Simulation summary

| crystal | space group | system | theory | remark | result | experimental value |
|---|---|---|---|---|---|---|
| SnGe2SeTe2 | Cm | neutral Ge-on-Sn antisite, 24-atom cell | r²SCAN | - | mean radial displacement of the defect's first coordination shell (positive outward) -0.077 Å; maximum host-atom displacement 0.121 Å | - |
| CdI2-type MgCl2 | - | - | PET-OMAD-S+D3(BJ) (machine-learned potential) | - | K0 32 GPa | - |
| ZrMo2O8 | P-3m1 | sheet, 3 layers | PBE0@PBE | - | VBM depth below vacuum 10.38 eV | - |
| WMo | C2/m | (100) surface, 13.3 Å film | vdW-DF-cx | - | electronic density of states near the Fermi level (within about 0.2 eV) 0.701 states/eV per atom | - |
| ZrTaCN | R3m | niobium at the tantalum position, biaxial ε∥ = +4.5% on (0001), 14.3% Nb | GGA-PBE | - | a 3.353 Å; unit-cell edge length c 15.28 Å; average distance from the impurity site to the 6 nearest atoms 2.315 Å; relative variation of the volume per atom 0.053 % | - |
| CsInI2 | P-3m1 | (10-10) facet, film 17.9 angstroms in thickness | GGA-PBEsol | - | electron affinity (EA) 2.83 eV | - |
| Cu2NiSn | Pmn21 | - | GGA-PBEsol | - | calculated band gap 0.00 eV | - |
| Bi3SbSe2Te4 | Cm | manganese at the bismuth position (site 3 of 3), substituted fraction x = 1/9 | DFT-LDA | doubtful | net spin magnetisation per cell 4 μB | - |
| WAlAs | I4mm | (110) surface, 4.6 Å film | GGA-PBE | doubtful: it includes the strain energy of another functional's geometry | γ_surf 1.53 J/m2 | - |
| In4Te3 | R-3m | neutral indium vacancy (next to 3 In and 3 Te), 28 atoms/cell | RPBE | - | electronic density of states near the Fermi level (within about 0.4 eV) 0.420 states/eV per atom | - |
| CsGaS2-mC16 | - | - | rev-vdW-DF2 | - | reciprocal of the direction-averaged inverse hole effective mass 2.147 m_0 | - |
| CdHgSeTe | P3m1 | (11-20) facet, film 9.1 angstroms in thickness | PBE0+D4 | - | calculated Eg^dir 2.372 eV | - |
| cotunnite-type CaF2 | - | (010) facet, film 5.5 angstroms in thickness | GGA-PBE | - | electron affinity (EA) 1.76 eV | - |
| hexagonal close-packed Ni | - | (0001) facet, film 4.1 angstroms in thickness | GGA-PBE | - | γ_surf 1.80 J/m2 | Ni (Fm-3m): mean surface energy = 2.28 J/m² |
| ZnCl2 | R-3m | 2D sheet, 1 monolayer | DFT-LDA | - | calculated band gap 4.32 eV | - |
| GaB4N5 | R3m | carbon at the nitrogen position (site 1 of 5), 6.67% C-doped | DFT-LDA | doubtful | net spin magnetisation per cell 0.102 μB; maximum site-projected spin moment 0.041 μB | - |
| Bi2InSbTe6 | - | tin at the bismuth position (site 1 of 2) in a sheet, substituted fraction x = 1/4 | GGA-PBEsol | doubtful | electron work function 4.75 eV | - |
| K2SbNbO6 | Fm-3m | - | GW (G₀W₀@PBE) | - | calculated band gap 3.51 eV | - |
| GeSb2Se2Te2 | R3m | 2D sheet, 1 monolayer | PET-OMat-S (machine-learned potential) | doubtful: it includes the strain energy of another functional's geometry | formation energy from the elements -0.14 eV atom⁻¹ | - |
| SnSi4Ge4C | Cm | - | GGA-PBE | - | calculated band gap 0.00 eV | - |
| wurtzite MgO | - | - | GGA-PBEsol | - | a 3.301 Å; unit-cell edge length c 5.014 Å | - |
| KMgAs | P4/nmm | (100) facet, film 4.6 angstroms in thickness | GGA-PBE | - | electron affinity (EA) 1.67 eV | - |
| TiCoNi2Al2 | Amm2 | (010) facet, film 8.1 angstroms in thickness | DFT-LDA | - | electronic density of states near the Fermi level (within about 0.2 eV) 0.777 states/eV per atom | - |
| TiGeS2Se2 | - | 2D sheet | GGA-PBEsol | - | electronic density of states near the Fermi level (within about 0.4 eV) 0.239 states/eV per atom | - |
| Hf3TiS8 | P2/m | neutral titanium self-interstitial, pure-element reservoirs, 24-atom supercell | PBE+D3(BJ) | doubtful | formation energy E_f -2.34 eV | - |
| C15 HfZn2 | - | neutral zinc vacancy, Zn-rich environment, 24 atoms per supercell | GGA-PBEsol | - | formation energy E_f 1.87 eV | - |
| ZrPtS2Se2 | Pm | 2D sheet, 1 monolayer | DFT-LDA | doubtful: it includes the strain energy of another functional's geometry | formation energy from the elements -0.89 eV atom⁻¹ | - |
| GeSiO4 | P21 | (001) facet, film 14.1 angstroms in thickness | PBE0@PBE | - | VBM depth below vacuum 9.91 eV | - |
| CrF2 | P21/c | (001) facet, film 4.7 angstroms in thickness | GGA-PBE | - | γ_surf 0.77 J/m2 | - |
| Y2In2Sc4Al3GaN12 | C2 | - | GGA-PBEsol | doubtful: it includes the strain energy of another functional's geometry | enthalpy of mixing ΔH_mix from the C2 end members YInSc2Al2N6 and YInSc2Ga2N6 0.771 meV atom⁻¹ | - |
| GeSi3C3Sn | P3m1 | Sb substituting for Si (next to 3 C), 1 in 12 | GGA-PBE | - | electronic density of states near the Fermi level (within about 0.4 eV) 0.169 states/eV per atom | - |
| Sb2Se2Te | R3m | 2D sheet, 3L | PBE+D3(BJ) | - | cleaving energy 0.49 J/m2 | - |